DFT results

| formula | system | method | remark | shortest Cu–Cu bond length [Å] | longest Cu–Cu bond [Å] | bond length between surface Cu and adsorbate C [Å] |
|---|---|---|---|---|---|---|
| clean Cu(111) surface | surface Cu atom (bonded to 9 Cu, and to C of the adsorbate; 0.1 Å above the adsorbate-free surface's top heavy atom; one of 3 alike) beside the adsorbed product of the step Mo(CO)6 → Mo(CO)5* + CO*, surface coverage 1.14 nm⁻² | r2SCAN+rVV10 | the product may have lower forms | 2.50 | 2.56 | 2.02 |